DFT results

YB in Cmcm | r2SCAN+rVV10 | bulk modulus K: 72 GPa